Calculated properties

Formula & Symmetry & Case & Method & Remark & Result \\
\hline
MoTiTe4 & P-6m2 & neutral Te-on-Ti antisite, 24-atom cell & rev-vdW-DF2 & - & density of states N(E) averaged over approximately E$_F$ ± 0.4 eV 0.395 states/eV per atom \\
tetragonal LiRaAgAs$_2$ (lithium radium silver arsenide) & I-4m2, #119 & neutral radium vacancy defect, 25 atoms/cell & TPSS & - & density of states N(E) averaged over approximately E$_F$ ± 0.4 eV 0.251 states/eV per atom \\
MgAg2AsS4 & I-4 & - & DFT-HSE06 & - & density of states N(E) averaged over approximately E$_F$ ± 0.4 eV 0.293 states/eV per atom \\
1T-PdSe$_2$ & - & platinum incorporated on the palladium sublattice, 1/9 substitution & DFT-PBEsol & - & density of states N(E) averaged over approximately E$_F$ ± 0.4 eV 0.384 states/eV per atom \\
monoclinic Hf$_3$Zr$_{13}$W$_2$P$_{18}$ (hafnium zirconium tungsten phosphide) & C2, #5 & large pair separation & vdW-DF3-opt2 & - & density of states N(E) averaged over approximately E$_F$ ± 0.4 eV 0.554 states/eV per atom \\
tetragonal intermetallic Pt$_3$Ni$_4$Al$_7$ & P4/mmm, #123 & - & DFT-r2SCAN & - & density of states N(E) averaged over approximately E$_F$ ± 0.4 eV 0.397 states/eV per atom \\
orthorhombic intermetallic Zr$_5$Zn$_2$Sn & Fmmm, #69 & neutral zirconium antisite on the zinc site, 32 atoms/cell & DFT-r2SCAN & - & density of states N(E) averaged over approximately E$_F$ ± 0.4 eV 1.062 states/eV per atom \\
tetragonal intermetallic PtAu & P4/nmm, #129 & - & r2SCAN+rVV10 & - & density of states N(E) averaged over approximately E$_F$ ± 0.4 eV 0.793 states/eV per atom \\
monoclinic intermetallic Y$_3$Zn$_2$Al$_7$ & C2/m, #12 & - & BEEF-vdW & - & density of states N(E) averaged over approximately E$_F$ ± 0.4 eV 0.364 states/eV per atom \\
trigonal intermetallic TaMn$_3$ & P3m1, #156 & neutral tantalum vacancy defect (next to 12 Mn and 4 Ta), 36 atoms/cell & DFT-r2SCAN & not the ground state; doubtful: the cells may be in different spin or electronic states, so their differences needn't come from the stated change & density of states N(E) averaged over approximately E$_F$ ± 0.4 eV 0.859 states/eV per atom; spin polarisation in the vicinity of the Fermi level -15.68 %; total spin moment per cell 30.78 Bohr magnetons \\
trigonal SnSi$_3$C$_2$Ge$_2$ & P3m1, #156 & neutral silicon vacancy defect (site 6 of 6), 48 atoms/cell & DFT-PBEsol & - & density of states N(E) averaged over approximately E$_F$ ± 0.4 eV 0.148 states/eV per atom \\
TaMo4S10 & Cm & - & SG4 & - & density of states N(E) averaged over approximately E$_F$ ± 0.4 eV 0.236 states/eV per atom \\
tetragonal intermetallic ZrIrGa$_5$ & P4/mmm, #123 & - & DFT-r2SCAN & - & density of states N(E) averaged over approximately E$_F$ ± 0.4 eV 0.344 states/eV per atom \\
cubic Sr$_3$MgO (strontium magnesium oxide) & Pm-3m, #221 & fluorine incorporated on the oxygen sublattice, 1/8 substitution & SCAN & - & density of states N(E) averaged over approximately E$_F$ ± 0.4 eV 0.668 states/eV per atom \\
trigonal TaNb$_2$MoC$_2$ (tantalum niobium molybdenum carbide) & P3m1, #156 & nitrogen incorporated on the carbon sublattice (next to 6 Nb), 1/8 substitution & DFT-HSE06 & - & density of states N(E) averaged over approximately E$_F$ ± 0.4 eV 0.306 states/eV per atom \\
trigonal TaSn$_2$Pt$_2$Se$_{10}$ (tantalum tin platinum selenide) & P-3m1, #164 & - & MS1 & - & density of states N(E) averaged over approximately E$_F$ ± 0.4 eV 0.192 states/eV per atom \\
monoclinic Ag$_2$AsS$_3$ & Cm, #8 & selenium incorporated on the sulfur sublattice (next to 2 Ag and 2 As), 1/15 substitution & DFT-r2SCAN & - & density of states N(E) averaged over approximately E$_F$ ± 0.4 eV 0.318 states/eV per atom \\
rhombohedral La$_2$PTe & R-3m, #166 & - & HSE12 & - & density of states N(E) averaged over approximately E$_F$ ± 0.4 eV 0.326 states/eV per atom \\
La8Sb2Se5S & Cm & far pair & DFT-HSE06 & - & density of states N(E) averaged over approximately E$_F$ ± 0.4 eV 0.459 states/eV per atom \\
orthorhombic Ni$_2$VS$_4$ (nickel vanadium sulfide) & Imma, #74 & platinum incorporated on the nickel sublattice (4-fold site), 1/8 substitution & v2-sregTM & - & density of states N(E) averaged over approximately E$_F$ ± 0.4 eV 0.508 states/eV per atom; spin polarisation in the vicinity of the Fermi level 19.80 %; total spin moment per cell 4.436 Bohr magnetons; highest spin magnetic moment among all atomic sites 1.225 Bohr magnetons \\
cubic intermetallic MgHfFe$_4$ & F-43m, #216 & osmium incorporated on the iron sublattice, 1/16 substitution & DFT-r2SCAN & - & density of states N(E) averaged over approximately E$_F$ ± 0.4 eV 0.772 states/eV per atom; spin polarisation in the vicinity of the Fermi level -38.73 %; total spin moment per cell 30.09 Bohr magnetons; highest spin magnetic moment among all atomic sites 2.406 Bohr magnetons \\
Zr2WMoS8 & Pm & - & rVV10 & - & density of states N(E) averaged over approximately E$_F$ ± 0.4 eV 0.603 states/eV per atom \\
rhombohedral BaB$_2$VO$_6$ & R-3, #148 & silicon incorporated on the boron sublattice, 1/8 substitution & DFT-PBEsol & - & density of states N(E) averaged over approximately E$_F$ ± 0.4 eV 0.339 states/eV per atom; spin polarisation in the vicinity of the Fermi level 99.85 %; total spin moment per cell 5 Bohr magnetons; highest spin magnetic moment among all atomic sites 1.238 Bohr magnetons \\
trigonal intermetallic Y$_3$Ir$_2$AgIn$_3$ & P31m, #157 & zinc incorporated on the iridium sublattice, 1/6 substitution & DFT (LDA) & - & density of states N(E) averaged over approximately E$_F$ ± 0.4 eV 0.579 states/eV per atom \\